Simulation summary

Q: What does SevenNet-0 (machine-learned potential) give for the (100) surface of Co4PtNi8 [C2/m] (11.7 Å film)?
A: The surface energy σ is 2.32 J/m^2.

Q: What does N12 give for the (11-20) KIBr2 surface [R-3m, no. 166] (t_film = 7.9 Å) (remark: doubtful: it includes the strain energy of another functional's geometry)?
A: The surface energy σ is 0.05 J/m^2.

Q: What does HSE06 give for the (11-20) ordered Sr0.25Ca0.75Cu surface [P3m1, no. 156] (t_film = 8.3 Å) (remark: doubtful: it includes the strain energy of another functional's geometry)?
A: The surface energy σ is 0.68 J/m^2.

Task: estimate the r2SCAN result for the (010) surface of Au4Sn2Bi3 [C2/m] (6.3 Å film).
Answer: surface energy σ 0.55 J/m^2

Task: estimate the HSE06 result for the (110) Cu2PdY3 surface [P4/mmm, no. 123] (t_film = 9.7 Å) (remark: doubtful: it includes the strain energy of another functional's geometry).
Answer: surface energy σ 1.05 J/m^2

Task: estimate the r²SCAN+SOC result for the (10-10) GaIr3Sc2 surface [P-3m1, no. 164] (t_film = 11.5 Å) (remark: doubtful: it includes the strain energy of another functional's geometry).
Answer: surface energy σ 2.28 J/m^2

Q: What does PBEsol give for the (100) surface of Cs2AuH5 [I4mm] (6.2 Å film)?
A: The surface energy σ is 0.14 J/m^2.

Task: estimate the MACE-MPA-0 (machine-learned potential) result for the (110) BiAlNi2Ti2 surface [I-42d, no. 122] (t_film = 4.1 Å).
Answer: surface energy σ 1.24 J/m^2

Q: What does N12 give for the (110) Zr2Ni2Ge3 surface [Cmcm, no. 63] (t_film = 7.6 Å) (remark: doubtful: it includes the strain energy of another functional's geometry)?
A: The surface energy σ is 2.07 J/m^2.

Task: estimate the MACE-MPA-0 (machine-learned potential) result for the (100) surface of LaRuGe3 [I4mm] (4.4 Å film).
Answer: surface energy σ 0.98 J/m^2

Task: estimate the PBEsol result for the (10-10) surface of Mg4Rh2Ag3 [P-3m1] (7.7 Å film).
Answer: surface energy σ 1.52 J/m^2

Q: What does HSE12 give for the (110) Sn4Co surface [I4_1/acd, no. 142] (t_film = 4.3 Å) (remark: doubtful: it includes the strain energy of another functional's geometry)?
A: The surface energy σ is 0.72 J/m^2.

Q: What does r2SCAN give for the (10-11) Cr6Ti7 surface [R-3m, no. 166] (t_film = 8.2 Å)?
A: The surface energy σ is 2.56 J/m^2.

Task: estimate the HSE06 result for the (010) Hg3SeTe2 surface [Imm2, no. 44] (t_film = 13.6 Å) (remark: doubtful: it includes the strain energy of another functional's geometry).
Answer: surface energy σ 0.11 J/m^2

Q: What does WC give for the (010) ZnInScSe3 surface [P2_1/m, no. 11] (t_film = 7.7 Å) (remark: doubtful: it includes the strain energy of another functional's geometry)?
A: The surface energy σ is 0.49 J/m^2.

Q: What does r²SCAN+SOC give for the (010) PbInBa2P surface [P2_1/m, no. 11] (t_film = 9.5 Å) (remark: doubtful: it includes the strain energy of another functional's geometry)?
A: The surface energy σ is 0.63 J/m^2.

Task: estimate the PBEsol result for the (001) surface of La2WN4 [Fddd] (6.6 Å film).
Answer: surface energy σ 0.97 J/m^2

Task: estimate the r2SCAN result for the (001) Co2Cr surface [Cmcm, no. 63] (t_film = 9.8 Å) (remark: doubtful).
Answer: surface energy σ 2.02 J/m^2

Q: What does HISS give for the (11-20) Zn2LaSrSi2 surface [P-3m1, no. 164] (t_film = 10.5 Å) (remark: doubtful: it includes the strain energy of another functional's geometry)?
A: The surface energy σ is 1.26 J/m^2.

Task: estimate the HSE06 result for the (100) surface of TiCo2NiSi2 [Pmn21] (7.2 Å film) (remark: doubtful: it includes the strain energy of another functional's geometry).
Answer: surface energy σ 2.40 J/m^2

Q: What does MACE-MPA-0 (machine-learned potential) give for the (100) InPt2Np2 surface [P4/mbm, no. 127] (t_film = 3.8 Å)?
A: The surface energy σ is 1.22 J/m^2.

Q: What does PBEsol give for the (100) AlZn2Pt5 surface [Pbam, no. 55] (t_film = 13.5 Å)?
A: The surface energy σ is 2.08 J/m^2.

Task: estimate the LDA result for the (101) AlAg6 surface [I4/mmm, no. 139] (t_film = 8.7 Å) (remark: doubtful: it includes the strain energy of another functional's geometry).
Answer: surface energy σ 1.31 J/m^2

Task: estimate the HSEsol result for the (110) ordered InAs0.5Sb0.5 surface [Pmc2_1, no. 26] (t_film = 3.9 Å) (remark: doubtful: it includes the strain energy of another functional's geometry).
Answer: surface energy σ 0.40 J/m^2